Simulation summary

## monoclinic LiBiSc$_2$Mo$_6$O$_{24}$ [P2$_1$, No. 4]
r²SCAN results
formation energy per atom: -2.2 eV/atom

## rhombohedral silica [R-3m, No. 166]
r²SCAN results
D$_{calc}$: 2.21 g/cm³
ΔE vs. competing phases: 30 meV atom⁻¹
E$_{coh}$ per atom: 6.44 eV/atom
lab value: SiO2 (amorphous, fused quartz): density = 2.2 g/cm³ (298 K); SiO2 (phase not stated): cohesive energy = 6.25 eV per atom (from heats of formation and atomization)

## orthorhombic TiW$_4$C$_5$ [Amm2, No. 38], (021) slab
r²SCAN results
surface energy: 3.2 J/m^2

## orthorhombic Hf$_2$GeSi$_3$ [Amm2, No. 38]
r²SCAN results
D$_{calc}$: 8.56 g/cm³
ΔE vs. competing phases: 44 meV atom⁻¹
E$_{coh}$ per atom: 5.63 eV/atom
DOS(E$_F$): 0.22 per eV per atom

## Mg2Sc2O5 [Pbam], interstitial H
r2SCAN, against HSE06's band edges results
remark: with a trapped carrier that spread in a larger cell
defect donor level below the conduction band edge: 0.22 eV
acceptor charge transition level referenced to the VBM: 3.73 eV
energy separation between the deepest defect level and the nearest band edge: 0.22 eV

## Ba8Au9Bi9 [P63mc]
r²SCAN results
D$_{calc}$: 8.84 g/cm³
ΔE vs. competing phases: 40 meV atom⁻¹
E$_{coh}$ per atom: 3.43 eV/atom
DOS(E$_F$): 0.17 per eV per atom

## triclinic Zn$_7$Ge(SH)$_8$Cl$_8$ [P1, No. 1]
derived from HSE06, and from the study of self-trapping (r2SCAN, with the carrier's self-interaction removed), with any spin-orbit correction results
calculated band gap (including any spin-orbit correction) minus the self-trapped hole level depth: 2.27 eV

## rhombohedral TlCd$_3$TiTa$_3$O$_{14}$ [R-3m, No. 166]
r²SCAN results
electronic part of the relative permittivity at the r²SCAN level: 5.53

## tetragonal Zn$_3$MoS$_4$ [P-42m, No. 111]
HSE results
formation energy per atom: -0.6 eV/atom

## rhombohedral SrCaHf$_2$O$_6$ [R-3, No. 148]
r²SCAN results
net magnetic moment μ: 0.0 μB per atom

## Cu₂HgSnTe₃Se [Cm]
r2SCAN+rVV10 results
elongation of the equilibrium morphology: 1.02
equilibrium crystal shape (ECS) flatness: 1.08
area-weighted mean surface energy from the Wulff construction: 0.46 J/m^2
formation energy at a particle size of 5 nm: -0.094 eV/atom
sphericity Ψ of the equilibrium particle shape: 0.96

## monoclinic uranyl sulfate [P2$_1$/c, No. 14]
r2SCAN+rVV10 results
shear modulus G: 22 GPa
Young modulus: 53 GPa